Relaxed structures from a DFT study of these cases:
- bis(acetylacetonato)dioxomolybdenum adsorbed on a full inhibitor layer of aniline (bound by aniline → C6H6N* + ½ H2; 2.7 per nm²) on bare W(110)
- the reaction MoO2(acac)2 → MoO(acac)2* + O* (MoO2(acac)2 = bis(acetylacetonato)dioxomolybdenum) at a full inhibitor layer of aniline (bound by aniline → C6H6N* + ½ H2; 2.7 per nm²) on bare W(110)
- the reaction [C6H5N]H* + MoO2(acac)2 → [C6H5N]MoO2(acac)* + Hacac (MoO2(acac)2 = bis(acetylacetonato)dioxomolybdenum) at a full inhibitor layer of aniline (bound by aniline → C6H6N* + ½ H2; 2.7 per nm²) on bare W(110)
- the reaction MoO2(acac)2 → C10H13MoO6* + H* (by C-H scission; MoO2(acac)2 = bis(acetylacetonato)dioxomolybdenum) at a full inhibitor layer of aniline (bound by aniline → C6H6N* + ½ H2; 2.7 per nm²) on bare W(110)
- bis(acetylacetonato)dioxomolybdenum adsorbed on a full inhibitor layer of aniline (bound by aniline → C6H6N* + ½ H2; 2.7 per nm²), less one molecule per cell, on bare W(110)
- the reaction MoO2(acac)2 → C10H13MoO6* + H* (by C-H scission; MoO2(acac)2 = bis(acetylacetonato)dioxomolybdenum) at a full inhibitor layer of aniline (bound by aniline → C6H6N* + ½ H2; 2.7 per nm²), less one molecule per cell, on bare W(110)

They can include metastable forms and reference structures, such as a clean host or a free molecule. Learned potentials proposed many of the starting structures, and made any amorphous part.

A slab (C34H38MoN4O6W84), relaxed in r2SCAN+rVV10 with the first 42 atoms held:
167
Lattice="12.9382 0 0 -5.9863 11.47 0 0 0 30" pbc="T T F"
W 3.862 0.273 6
W 11.586 0.819 6
W 6.373 1.365 6
W 1.159 1.912 6
W 8.883 2.458 6
W 3.669 3.004 6
W -1.545 3.55 6
W 6.179 4.096 6
W 0.965 4.643 6
W 8.69 5.189 6
W 3.476 5.735 6
W -1.738 6.281 6
W 5.986 6.827 6
W 0.772 7.374 6
W 8.497 7.92 6
W 3.283 8.466 6
W -1.931 9.012 6
W 5.793 9.558 6
W 0.579 10.104 6
W -4.635 10.651 6
W 3.09 11.197 6
W 0 0 8.235
W 7.724 0.546 8.235
W 2.51 1.092 8.235
W 10.235 1.639 8.235
W 5.021 2.185 8.235
W -0.193 2.731 8.235
W 7.531 3.277 8.235
W 2.317 3.823 8.235
W 10.042 4.37 8.235
W 4.828 4.916 8.235
W -0.386 5.462 8.235
W 7.338 6.008 8.235
W 2.124 6.554 8.235
W -3.09 7.101 8.235
W 4.635 7.647 8.235
W -0.579 8.193 8.235
W 7.145 8.739 8.235
W 1.931 9.285 8.235
W -3.283 9.832 8.235
W 4.441 10.378 8.235
W -0.772 10.924 8.235
W 3.865 0.271 10.439
W 6.347 1.354 10.444
W 0.763 7.412 10.429
W 3.291 8.457 10.437
W 0.591 10.108 10.435
W 3.129 11.185 10.429
W 11.602 0.827 10.456
W 1.151 1.917 10.523
W 8.893 2.473 10.505
W 3.637 3.017 10.482
W -1.558 3.543 10.461
W 6.196 4.093 10.47
W 0.966 4.652 10.478
W 8.694 5.171 10.506
W 3.464 5.748 10.48
W -1.754 6.274 10.475
W 5.992 6.819 10.469
W 8.49 7.896 10.504
W -1.923 9.024 10.47
W 5.811 9.545 10.512
W -4.626 10.645 10.488
W -0.399 5.525 12.536
W 7.848 0.532 12.614
W 5.002 2.155 12.648
W -0.152 2.79 12.64
W 7.431 3.205 12.647
W 2.063 6.582 12.627
W -3.049 7.185 12.626
W -0.601 8.242 12.642
W -3.292 9.808 12.641
W 4.416 10.423 12.583
W 2.627 1.033 12.712
W 10.259 1.688 12.671
W 4.84 4.876 12.657
W 4.615 7.635 12.723
W 7.094 8.719 12.707
W 1.934 9.264 12.656
W -0.694 10.941 12.687
W 12.841 0.043 12.784
W 2.26 3.902 12.842
W 7.283 6.01 12.793
W 10.092 4.411 12.86
O 8.336 4.502 13.848
N 6.167 2.104 14.384
O 10.272 2.736 14.42
N 1.055 3.003 14.403
N 2.48 5.618 14.417
C 6.527 0.709 14.555
C 1.083 1.594 14.629
C 3.844 6.028 14.603
C -5.01 10.262 14.63
C -3.665 10.941 14.611
C 0.052 9.759 14.671
C 2.408 10.55 14.704
C 7.945 0.47 14.77
C 2.364 0.937 14.835
C 1.486 9.448 14.813
C -0.445 11.131 14.825
C 4.738 4.933 14.862
C 6.124 5.239 14.938
C 4.264 7.387 14.906
C 5.681 7.669 14.891
C -0.155 0.938 14.958
C 6.654 6.565 14.981
H 7.96 9.235 15.001
C 6.758 11.011 15.036
H 0.587 3.516 15.15
N -2.749 5.599 15.065
H 9.221 5.917 15.068
H -0.616 8.989 15.071
H -2.889 10.388 15.146
H 3.433 10.388 15.063
H 6.05 2.624 15.25
H 8.528 1.199 15.32
H 11.928 1.523 15.252
H 4.337 4.03 15.311
H 6.789 4.46 15.266
H -0.111 5.578 15.254
H 1.912 5.621 15.26
H 3.567 8.09 15.34
H 1.742 8.602 15.438
H 5.964 8.594 15.377
H 5.894 10.512 15.456
H -1.303 11.352 15.451
H 3.058 1.364 15.556
H 7.508 6.716 15.636
C -1.957 6.516 15.774
C -0.57 6.359 15.854
Mo 10.167 3.654 16.061
O -0.719 3.544 16.422
C -2.553 7.532 16.536
H -3.626 7.684 16.468
O 8.263 3.737 16.577
C 0.174 7.099 16.761
H 1.839 3.371 16.928
H 1.243 6.929 16.851
O 10 1.882 17.159
H 5.597 3.941 17.23
H 6.228 2.297 17.415
C -0.197 2.958 17.445
C -1.797 8.299 17.413
C -0.432 8.069 17.554
C 7.685 3.824 17.733
C 6.279 3.315 17.813
C 1.18 3.429 17.8
O 10.434 4.55 17.86
C 10.874 1.392 17.953
H -2.283 9.071 18
H 4.203 10.85 17.953
H 1.122 4.482 18.091
C -0.792 1.932 18.178
H 0.157 8.657 18.248
H 1.617 2.854 18.614
C 10.438 0.157 18.681
H 5.929 3.301 18.844
C 8.31 4.387 18.847
H -0.19 1.471 18.949
C 9.644 4.774 18.855
H 9.52 0.372 19.234
H 5.211 11.251 19.363
H 7.725 4.519 19.747
H -2.238 6.404 19.713
C -2.658 5.445 20.03
H -1.823 4.837 20.39
H 9.575 5.609 20.842

A slab (C34H38MoN4O6W84, net moment 2.9 μB), relaxed in r2SCAN+rVV10 with the first 42 atoms held:
167
Lattice="12.9382 0 0 -5.9863 11.47 0 0 0 30" pbc="T T F"
W 3.862 0.273 6
W 11.586 0.819 6
W 6.373 1.365 6
W 1.159 1.912 6
W 8.883 2.458 6
W 3.669 3.004 6
W -1.545 3.55 6
W 6.179 4.096 6
W 0.965 4.643 6
W 8.69 5.189 6
W 3.476 5.735 6
W -1.738 6.281 6
W 5.986 6.827 6
W 0.772 7.374 6
W 8.497 7.92 6
W 3.283 8.466 6
W -1.931 9.012 6
W 5.793 9.558 6
W 0.579 10.104 6
W -4.635 10.651 6
W 3.09 11.197 6
W 0 0 8.235
W 7.724 0.546 8.235
W 2.51 1.092 8.235
W 10.235 1.639 8.235
W 5.021 2.185 8.235
W -0.193 2.731 8.235
W 7.531 3.277 8.235
W 2.317 3.823 8.235
W 10.042 4.37 8.235
W 4.828 4.916 8.235
W -0.386 5.462 8.235
W 7.338 6.008 8.235
W 2.124 6.554 8.235
W -3.09 7.101 8.235
W 4.635 7.647 8.235
W -0.579 8.193 8.235
W 7.145 8.739 8.235
W 1.931 9.285 8.235
W -3.283 9.832 8.235
W 4.441 10.378 8.235
W -0.772 10.924 8.235
W 6.341 1.349 10.442
W 0.769 7.406 10.435
W 3.296 8.443 10.44
W 0.588 10.102 10.438
W 3.12 11.164 10.412
W 3.856 0.263 10.457
W 11.596 0.847 10.457
W 1.147 1.941 10.495
W 8.895 2.474 10.5
W 3.64 3.022 10.471
W -1.567 3.565 10.464
W 6.199 4.09 10.47
W 0.961 4.65 10.49
W 8.69 5.177 10.497
W 3.468 5.746 10.491
W -1.751 6.29 10.471
W 6.007 6.819 10.489
W 8.492 7.913 10.518
W -1.922 9.034 10.467
W 5.806 9.537 10.504
W -4.635 10.646 10.479
W 7.856 0.519 12.589
W 2.574 1.098 12.628
W 10.248 1.622 12.617
W 5.009 2.146 12.634
W -0.385 5.555 12.565
W 2.087 6.566 12.647
W -3.052 7.205 12.602
W -0.592 8.249 12.644
W 4.426 10.395 12.563
W 12.883 0.065 12.65
W -0.215 2.86 12.713
W 7.445 3.181 12.651
W 4.863 4.847 12.654
W 4.645 7.604 12.745
W 1.953 9.241 12.652
W -3.324 9.839 12.748
W -0.696 10.923 12.71
W 2.239 3.85 12.842
W 10.091 4.465 12.841
W 7.342 5.987 12.807
W 7.13 8.748 12.792
O 8.383 4.421 13.883
O 10.834 2.831 14.116
N 6.236 2.084 14.343
N 1.135 2.753 14.406
N 2.551 5.543 14.417
C 6.608 0.693 14.536
C 1.218 1.324 14.633
C 3.92 5.95 14.597
C 8.029 0.443 14.748
C 0.105 9.748 14.681
C 2.473 10.515 14.685
C -0.004 0.593 14.837
C 2.481 0.682 14.84
C 1.539 9.427 14.815
C -4.718 9.903 14.824
C -3.46 10.671 14.841
C -0.374 11.13 14.829
C 4.825 4.867 14.895
C 4.331 7.319 14.902
C 5.758 7.597 14.883
C 6.965 10.646 14.885
C 6.722 6.492 15.022
H 3.499 10.343 15.038
H 12.047 1.124 15.148
C 6.198 5.179 15.057
H -0.563 8.987 15.1
H 6.137 2.615 15.202
H 0.793 3.254 15.226
N -2.582 5.355 15.155
H 9.369 5.592 15.241
H 3.263 1.247 15.338
H 8.618 1.16 15.305
H 4.415 3.948 15.3
H 0.038 5.46 15.276
H 1.996 5.549 15.269
H 6.084 10.184 15.309
H 6.869 4.4 15.384
H 3.647 7.999 15.395
H 6.035 8.497 15.412
H 1.797 8.577 15.434
H -4.675 8.978 15.39
H -2.687 10.207 15.447
H -1.202 11.366 15.486
H 7.618 6.68 15.606
C -0.435 6.225 15.887
C -1.832 6.309 15.855
Mo 10.533 3.41 16.147
O 8.461 3.194 16.46
O -0.37 3.374 16.594
C -2.449 7.298 16.635
H -3.531 7.39 16.614
H 1.381 6.896 16.811
C 0.303 7.014 16.757
O 10.52 1.506 17.017
H 2.217 3.162 16.991
H 6.553 1.556 17.085
H 5.79 3.154 17.148
C 0.208 2.691 17.516
C -1.702 8.117 17.47
C 6.525 2.501 17.632
C 7.882 3.145 17.602
C -0.321 7.965 17.557
H 4.817 10.421 17.586
C 11.375 0.984 17.808
C 1.577 3.177 17.88
O 10.545 4.239 18.032
C -0.325 1.555 18.126
H -2.205 8.871 18.066
H 1.508 4.218 18.209
H 0.263 8.594 18.218
C 4.989 11.135 18.396
H 6.19 2.32 18.651
H 2.039 2.575 18.66
H 0.297 1.039 18.845
C 8.389 3.665 18.797
C 9.653 4.242 18.94
H 4.038 11.246 18.923
H 5.741 10.734 19.072
H 7.745 3.638 19.665
H -2.612 5.944 20.003
C 10.055 4.908 20.22
H -1.989 4.422 20.616
H 9.264 4.886 20.967

A slab (C34H38MoN4O6W84), relaxed in r2SCAN+rVV10 with the first 42 atoms held:
167
Lattice="12.9382 0 0 -5.9863 11.47 0 0 0 30" pbc="T T F"
W 3.862 0.273 6
W 11.586 0.819 6
W 6.373 1.365 6
W 1.159 1.912 6
W 8.883 2.458 6
W 3.669 3.004 6
W -1.545 3.55 6
W 6.179 4.096 6
W 0.965 4.643 6
W 8.69 5.189 6
W 3.476 5.735 6
W -1.738 6.281 6
W 5.986 6.827 6
W 0.772 7.374 6
W 8.497 7.92 6
W 3.283 8.466 6
W -1.931 9.012 6
W 5.793 9.558 6
W 0.579 10.104 6
W -4.635 10.651 6
W 3.09 11.197 6
W 0 0 8.235
W 7.724 0.546 8.235
W 2.51 1.092 8.235
W 10.235 1.639 8.235
W 5.021 2.185 8.235
W -0.193 2.731 8.235
W 7.531 3.277 8.235
W 2.317 3.823 8.235
W 10.042 4.37 8.235
W 4.828 4.916 8.235
W -0.386 5.462 8.235
W 7.338 6.008 8.235
W 2.124 6.554 8.235
W -3.09 7.101 8.235
W 4.635 7.647 8.235
W -0.579 8.193 8.235
W 7.145 8.739 8.235
W 1.931 9.285 8.235
W -3.283 9.832 8.235
W 4.441 10.378 8.235
W -0.772 10.924 8.235
W 3.873 0.278 10.444
W 11.596 0.84 10.443
W 6.187 4.086 10.419
W 0.77 7.399 10.427
W 3.27 8.455 10.437
W -1.95 9.006 10.448
W 0.583 10.109 10.442
W 6.365 1.367 10.493
W 1.159 1.912 10.535
W 8.89 2.46 10.512
W 3.663 3.01 10.509
W -1.557 3.524 10.486
W 0.976 4.635 10.479
W 8.717 5.183 10.489
W 3.469 5.735 10.49
W -1.736 6.282 10.459
W 5.99 6.828 10.459
W 8.488 7.928 10.452
W 5.798 9.561 10.5
W -4.636 10.648 10.497
W 3.098 11.201 10.451
W -0.355 5.502 12.539
W 4.416 10.406 12.541
W 7.554 3.308 12.635
W 7.283 6.083 12.597
W 2.102 6.534 12.627
W -3.336 9.778 12.607
W -0.843 10.836 12.617
W 7.7 0.547 12.705
W 2.631 1.05 12.708
W -0.163 2.759 12.694
W 4.938 4.829 12.677
W -3.047 7.137 12.66
W 4.583 7.662 12.678
W -0.581 8.189 12.659
W 1.923 9.26 12.7
W 12.804 0.008 12.801
W 10.234 1.609 12.819
W 5.115 2.136 12.753
W 10.106 4.464 12.774
W 7.072 8.71 12.753
W 2.317 3.9 12.854
O 8.761 3.914 14.161
N 6.552 1.404 14.339
N 1.101 3.094 14.448
N 2.665 5.587 14.417
N -2.869 5.994 14.484
C 6.494 0.024 14.596
C 4.023 6.046 14.575
C -5.146 10.369 14.638
C -3.779 10.992 14.593
O 10.015 1.53 14.724
C 1.095 1.693 14.656
C 6.411 5.527 14.665
C 6.791 6.948 14.748
C 1.748 10.698 14.657
C 2.331 0.974 14.835
C 5.035 5.047 14.817
C 5.681 7.897 14.823
C 0.33 8.659 14.799
C -0.854 9.461 14.8
C -0.763 10.894 14.817
H -0.576 4.78 14.881
H 9.156 5.828 14.903
C 4.328 7.426 14.86
C 1.634 9.275 14.883
C -0.176 1.103 14.961
H 7.803 9.345 15.016
Mo 8.263 2.289 15.102
H 7.142 4.867 15.098
H -3.042 10.408 15.139
H 2.649 11.135 15.063
C 6.66 11.174 15.05
H 0.26 7.659 15.202
H -1.763 9.002 15.163
H 4.482 0.029 15.312
H 11.933 1.732 15.262
H 0.777 3.622 15.253
H 2.105 5.617 15.266
H 3.572 8.053 15.289
H 5.843 8.834 15.34
H 4.818 4.191 15.44
H 7.651 7.153 15.386
H 3.053 1.367 15.545
H 5.759 10.736 15.455
C -1.986 6.205 15.563
H 2.311 8.854 15.613
C -0.77 5.527 15.656
O 6.748 3.141 16.34
O 9.522 3.143 16.635
C -2.352 7.052 16.618
H -3.304 7.573 16.566
O 7.898 0.881 16.759
H 0.989 5.139 16.842
C 0.07 5.712 16.751
H 10.438 0.776 16.994
H 4.143 10.51 17.119
H 6.33 0.891 17.273
C 6.79 3.678 17.499
C 9.963 0.009 17.605
H 5.107 4.976 17.585
C 8.493 0.256 17.694
C -1.506 7.248 17.701
C 9.247 3.642 17.765
C -0.283 6.589 17.772
H 4.731 3.28 17.887
O 5.678 0.595 17.969
C 5.461 4.066 18.082
H -1.68 4.267 18.088
C 7.953 3.93 18.224
H -1.809 7.918 18.498
H 0.373 6.733 18.622
H 4.434 11.427 18.594
C 10.421 3.885 18.67
C 1.748 11.218 18.78
C 0.387 11.389 18.871
H 10.73 2.928 19.103
H 5.527 4.256 19.152
H 7.851 4.365 19.209
H 10.187 4.572 19.481
H -1.226 10.205 19.553
H 2.253 10.663 19.557
C -0.445 10.844 19.972
H 5.035 0.188 20.498
H 0.151 10.273 20.679

A slab (C34H38MoN4O6W84, net moment 0.9 μB), relaxed in r2SCAN+rVV10 with the first 42 atoms held:
167
Lattice="12.9382 0 0 -5.9863 11.47 0 0 0 30" pbc="T T F"
W 3.862 0.273 6
W 11.586 0.819 6
W 6.373 1.365 6
W 1.159 1.912 6
W 8.883 2.458 6
W 3.669 3.004 6
W -1.545 3.55 6
W 6.179 4.096 6
W 0.965 4.643 6
W 8.69 5.189 6
W 3.476 5.735 6
W -1.738 6.281 6
W 5.986 6.827 6
W 0.772 7.374 6
W 8.497 7.92 6
W 3.283 8.466 6
W -1.931 9.012 6
W 5.793 9.558 6
W 0.579 10.104 6
W -4.635 10.651 6
W 3.09 11.197 6
W 0 0 8.235
W 7.724 0.546 8.235
W 2.51 1.092 8.235
W 10.235 1.639 8.235
W 5.021 2.185 8.235
W -0.193 2.731 8.235
W 7.531 3.277 8.235
W 2.317 3.823 8.235
W 10.042 4.37 8.235
W 4.828 4.916 8.235
W -0.386 5.462 8.235
W 7.338 6.008 8.235
W 2.124 6.554 8.235
W -3.09 7.101 8.235
W 4.635 7.647 8.235
W -0.579 8.193 8.235
W 7.145 8.739 8.235
W 1.931 9.285 8.235
W -3.283 9.832 8.235
W 4.441 10.378 8.235
W -0.772 10.924 8.235
W 3.873 0.277 10.442
W 11.595 0.839 10.443
W 6.186 4.086 10.42
W 0.77 7.399 10.427
W 3.27 8.455 10.439
W -1.95 9.004 10.448
W 0.584 10.109 10.442
W 6.365 1.368 10.491
W 1.159 1.912 10.534
W 8.89 2.463 10.513
W 3.663 3.009 10.506
W -1.558 3.52 10.49
W 0.975 4.635 10.479
W 8.717 5.182 10.49
W 3.469 5.736 10.489
W -1.736 6.282 10.459
W 5.989 6.828 10.459
W 8.488 7.927 10.452
W 5.798 9.56 10.5
W -4.636 10.648 10.496
W 3.098 11.202 10.453
W -0.354 5.499 12.539
W 4.419 10.409 12.542
W 7.552 3.314 12.638
W 7.283 6.081 12.598
W 2.102 6.535 12.626
W -3.336 9.775 12.607
W -0.844 10.834 12.612
W 7.702 0.563 12.7
W 2.633 1.048 12.705
W 5.111 2.136 12.749
W -0.155 2.756 12.693
W 4.934 4.83 12.675
W -3.047 7.134 12.659
W 4.582 7.661 12.681
W -0.576 8.187 12.66
W 1.922 9.263 12.704
W 12.807 0.005 12.798
W 10.234 1.605 12.848
W 10.107 4.456 12.777
W 7.072 8.709 12.751
W 2.319 3.901 12.854
O 8.77 3.903 14.162
N 6.548 1.415 14.331
N 1.111 3.096 14.449
N 2.664 5.584 14.415
N -2.87 5.994 14.482
C 6.494 0.037 14.59
C 4.022 6.042 14.574
C -5.14 10.369 14.638
C -3.773 10.991 14.59
O 10.035 1.547 14.734
C 1.105 1.695 14.659
C 6.408 5.52 14.665
C 6.79 6.94 14.75
C 1.754 10.723 14.656
C 2.34 0.973 14.833
C 5.032 5.041 14.816
C 5.682 7.891 14.827
C 0.358 8.671 14.789
C -0.837 9.464 14.786
C -0.757 10.898 14.811
H -0.587 4.768 14.892
H 9.158 5.82 14.904
C 4.327 7.421 14.863
C 1.654 9.303 14.888
C -0.166 1.106 14.958
H 7.808 9.346 15.017
H 2.654 11.175 15.049
C 6.668 11.177 15.046
Mo 8.25 2.291 15.141
H 7.14 4.858 15.095
H -3.034 10.404 15.13
H 0.295 7.671 15.193
H -1.74 8.999 15.158
H 4.483 0.026 15.307
H 11.944 1.734 15.262
H 0.785 3.624 15.253
H 2.104 5.613 15.265
H 3.572 8.045 15.297
H 5.845 8.827 15.344
H 4.814 4.184 15.437
H 7.65 7.142 15.389
H 5.766 10.74 15.449
H 3.067 1.367 15.538
C -1.984 6.214 15.557
H 2.335 8.888 15.619
C -0.774 5.526 15.658
O 6.722 3.149 16.359
H -3.285 7.613 16.537
C -2.341 7.08 16.599
O 9.494 3.129 16.673
O 7.863 0.883 16.799
C 0.068 5.716 16.751
H 0.981 5.135 16.85
H 4.073 10.524 16.928
H 10.412 0.775 17.062
H 6.318 0.891 17.32
C 6.759 3.687 17.516
H 5.074 4.984 17.596
C 3.936 11.409 17.562
C 8.46 0.206 17.694
C -1.491 7.283 17.679
C 9.215 3.643 17.799
C -0.276 6.611 17.76
H 4.698 3.288 17.896
O 5.663 0.583 18.012
C 5.427 4.075 18.093
H -1.77 4.416 18.143
C 7.92 3.941 18.247
H -1.786 7.968 18.465
H 4.397 11.197 18.527
H 0.382 6.76 18.608
C 10.389 3.897 18.699
C 1.724 11.142 18.772
C 0.367 11.34 18.886
H 10.803 2.935 19.016
H 5.487 4.265 19.164
H 7.814 4.384 19.228
H 2.228 10.552 19.524
H 10.12 4.474 19.582
H -1.285 10.209 19.569
C -0.461 10.79 19.989
H 5.078 0.137 20.561
H 0.126 10.163 20.656

A slab (C29H30MoN4O4W84), relaxed in r2SCAN+rVV10 with the first 42 atoms held:
152
Lattice="12.9382 0 0 -5.9863 11.47 0 0 0 30" pbc="T T F"
W 3.862 0.273 6
W 11.586 0.819 6
W 6.373 1.365 6
W 1.159 1.912 6
W 8.883 2.458 6
W 3.669 3.004 6
W -1.545 3.55 6
W 6.179 4.096 6
W 0.965 4.643 6
W 8.69 5.189 6
W 3.476 5.735 6
W -1.738 6.281 6
W 5.986 6.827 6
W 0.772 7.374 6
W 8.497 7.92 6
W 3.283 8.466 6
W -1.931 9.012 6
W 5.793 9.558 6
W 0.579 10.104 6
W -4.635 10.651 6
W 3.09 11.197 6
W 0 0 8.235
W 7.724 0.546 8.235
W 2.51 1.092 8.235
W 10.235 1.639 8.235
W 5.021 2.185 8.235
W -0.193 2.731 8.235
W 7.531 3.277 8.235
W 2.317 3.823 8.235
W 10.042 4.37 8.235
W 4.828 4.916 8.235
W -0.386 5.462 8.235
W 7.338 6.008 8.235
W 2.124 6.554 8.235
W -3.09 7.101 8.235
W 4.635 7.647 8.235
W -0.579 8.193 8.235
W 7.145 8.739 8.235
W 1.931 9.285 8.235
W -3.283 9.832 8.235
W 4.441 10.378 8.235
W -0.772 10.924 8.235
W 3.863 0.27 10.433
W 11.599 0.825 10.45
W 6.198 4.083 10.437
W 0.764 7.395 10.443
W 0.577 10.086 10.436
W 6.353 1.369 10.456
W 1.165 1.92 10.512
W 8.879 2.471 10.511
W 3.649 3.015 10.486
W -1.544 3.55 10.455
W 0.974 4.639 10.489
W 8.709 5.176 10.507
W 3.469 5.744 10.491
W -1.743 6.28 10.486
W 5.993 6.825 10.468
W 8.488 7.914 10.458
W 3.282 8.466 10.451
W -1.942 8.999 10.46
W 5.796 9.545 10.511
W -4.634 10.641 10.483
W 3.106 11.188 10.474
W 10.33 1.683 12.626
W -0.38 5.499 12.555
W 7.265 6.056 12.61
W 2.104 6.54 12.631
W -3.343 9.761 12.607
W -0.844 10.865 12.615
W 7.612 0.486 12.66
W 2.624 1.062 12.694
W 5.054 2.173 12.664
W -0.161 2.769 12.679
W 7.597 3.241 12.698
W 4.902 4.847 12.654
W -3.052 7.13 12.674
W 4.582 7.696 12.706
W -0.544 8.227 12.708
W 7.075 8.709 12.73
W 1.921 9.269 12.696
W 4.366 10.436 12.677
W 6.892 11.458 12.723
W 2.299 3.896 12.856
W 10.044 4.408 12.87
O 10.16 0.456 14.188
N 6.592 1.739 14.156
O 8.74 3.848 14.32
N 1.079 3.045 14.44
N 2.62 5.536 14.414
N -2.886 5.981 14.496
C 6.463 0.386 14.575
C 1.094 1.635 14.618
C 3.98 5.971 14.596
C -5.07 10.31 14.593
C -3.718 10.957 14.59
C 6.353 5.387 14.705
C -0.642 9.686 14.748
C 2.342 0.944 14.827
Mo 8.716 1.849 14.803
C 4.966 4.945 14.819
C 6.748 6.79 14.805
C 0.658 9.011 14.768
C -0.751 11.138 14.775
C -0.168 1.01 14.899
H -0.493 4.917 14.866
C 4.292 7.351 14.885
C 5.666 7.779 14.866
C 1.877 9.813 14.89
C 1.751 11.261 14.86
H 9.158 5.804 14.951
H 7.874 9.279 14.962
C 6.709 11.084 14.978
H 7.078 4.683 15.088
H -2.971 10.385 15.138
H 11.924 1.607 15.206
H 2.043 5.596 15.249
H -1.463 9.143 15.204
H 4.449 0.14 15.339
H 0.751 3.557 15.255
H 0.692 8.05 15.268
H 4.714 4.066 15.403
H 7.619 6.994 15.426
H 3.536 7.961 15.354
H 5.866 8.703 15.393
H 5.814 10.622 15.368
H 3.04 1.369 15.541
C -1.98 6.291 15.53
H 2.659 9.418 15.527
C -0.723 5.688 15.613
H 8.402 0.224 15.713
O 10.293 2.191 16.177
O 7.603 2.72 16.401
H -3.34 7.644 16.493
C -2.368 7.164 16.556
C 0.105 5.925 16.707
H 1.042 5.388 16.816
H -0.414 2.897 17.156
C 10.383 2.963 17.182
C 7.99 3.484 17.349
H 6.395 4.881 17.438
C -1.528 7.419 17.631
C 9.317 3.693 17.722
C -0.286 6.798 17.717
C -1.225 2.978 17.88
C 6.885 4.164 18.103
H 6.131 3.426 18.384
H -1.848 8.102 18.409
H 11.775 2.103 18.534
H -1.095 3.874 18.482
H 9.519 4.344 18.56
H 0.363 6.978 18.565
H 7.243 4.683 18.99

A slab (C28H32MoN3O6W84), relaxed in r2SCAN+rVV10 with the first 42 atoms held:
154
Lattice="12.9382 0 0 -5.9863 11.47 0 0 0 27.5" pbc="T T F"
W 3.862 0.273 6
W 11.586 0.819 6
W 6.373 1.365 6
W 1.159 1.912 6
W 8.883 2.458 6
W 3.669 3.004 6
W -1.545 3.55 6
W 6.179 4.096 6
W 0.965 4.643 6
W 8.69 5.189 6
W 3.476 5.735 6
W -1.738 6.281 6
W 5.986 6.827 6
W 0.772 7.374 6
W 8.497 7.92 6
W 3.283 8.466 6
W -1.931 9.012 6
W 5.793 9.558 6
W 0.579 10.104 6
W -4.635 10.651 6
W 3.09 11.197 6
W 0 0 8.235
W 7.724 0.546 8.235
W 2.51 1.092 8.235
W 10.235 1.639 8.235
W 5.021 2.185 8.235
W -0.193 2.731 8.235
W 7.531 3.277 8.235
W 2.317 3.823 8.235
W 10.042 4.37 8.235
W 4.828 4.916 8.235
W -0.386 5.462 8.235
W 7.338 6.008 8.235
W 2.124 6.554 8.235
W -3.09 7.101 8.235
W 4.635 7.647 8.235
W -0.579 8.193 8.235
W 7.145 8.739 8.235
W 1.931 9.285 8.235
W -3.283 9.832 8.235
W 4.441 10.378 8.235
W -0.772 10.924 8.235
W 3.875 0.278 10.44
W -1.558 3.548 10.44
W 3.29 8.448 10.437
W 3.113 11.166 10.418
W 11.586 0.836 10.452
W 6.356 1.36 10.47
W 1.153 1.917 10.516
W 8.89 2.459 10.49
W 3.646 3.012 10.479
W 6.213 4.091 10.477
W 0.974 4.636 10.487
W 8.694 5.182 10.495
W 3.465 5.744 10.496
W -1.744 6.298 10.484
W 5.997 6.81 10.473
W 0.754 7.384 10.477
W 8.474 7.918 10.462
W -1.918 9.039 10.47
W 5.803 9.55 10.506
W 0.579 10.093 10.453
W -4.632 10.661 10.486
W 7.845 0.495 12.613
W 10.253 1.696 12.6
W -0.489 5.463 12.615
W 2.121 6.58 12.629
W -3.077 7.191 12.624
W 1.952 9.259 12.648
W -3.267 9.837 12.596
W 4.417 10.401 12.574
W 2.634 1.056 12.703
W 5.018 2.165 12.651
W -0.22 2.785 12.653
W 7.5 3.202 12.711
W 10.018 4.363 12.737
W 4.873 4.853 12.652
W 4.631 7.613 12.716
W 7.111 8.751 12.654
W -0.69 10.92 12.724
W 12.803 0.039 12.811
W 2.279 3.878 12.809
W 7.343 6.015 12.798
W -0.623 8.246 12.808
O 9.217 5.793 13.987
O -0.092 6.738 14.129
N 6.282 2.139 14.36
N 1.016 3.059 14.372
N 2.593 5.514 14.388
C -5.125 10.356 14.537
C 6.589 0.736 14.564
C 1.002 1.664 14.627
C 3.953 5.932 14.613
C -3.755 10.998 14.564
C 2.374 10.475 14.729
C 7.997 0.426 14.778
C 2.282 0.988 14.811
C 4.907 4.862 14.839
H 7.843 9.295 14.826
C 1.39 9.429 14.847
C -0.031 9.825 14.79
C 6.317 5.237 14.902
C 4.299 7.308 14.918
C 5.69 7.646 14.927
C -0.437 11.224 14.868
C -0.241 1.032 14.985
Mo -1.918 6.343 15.005
C 6.714 6.608 14.961
C 6.655 11.092 15.035
H 0.555 3.663 15.057
H 3.385 10.25 15.085
H -2.998 10.435 15.119
H 6.058 2.645 15.216
H 1.958 5.604 15.183
H 8.615 1.131 15.327
H 11.855 1.643 15.294
H 7.022 4.519 15.309
H 3.558 7.975 15.337
H -0.726 9.13 15.257
H 4.541 3.981 15.357
H 7.66 6.832 15.437
H 1.614 8.535 15.422
H 5.944 8.6 15.371
H 4.684 0.048 15.453
H 5.808 10.586 15.482
H 2.957 1.397 15.56
O -3.293 7.893 15.732
O -0.589 4.733 15.843
O 9.804 5.523 16.52
O -0.706 7.156 16.531
C -3.311 8.38 16.912
C -0.567 4.32 17.047
H 7.485 8.437 16.993
H -4.689 10.027 17.035
H 0.716 2.599 17.133
H 1.572 4.137 17.102
C -4.603 8.995 17.385
C 0.693 3.629 17.504
C -0.981 7.87 17.543
C 10.059 4.921 17.605
C -2.234 8.42 17.803
H 8.112 4.184 18.023
C -1.63 4.407 17.952
H 1.09 7.802 18.049
C 8.887 4.764 18.53
C 0.148 8.091 18.511
H -4.646 9.003 18.473
H 0.752 3.597 18.59
H 8.461 5.749 18.739
H -2.373 8.945 18.74
H 0.195 9.131 18.833
H -1.506 3.962 18.929
H -0.011 7.473 19.399
H 9.154 4.272 19.462
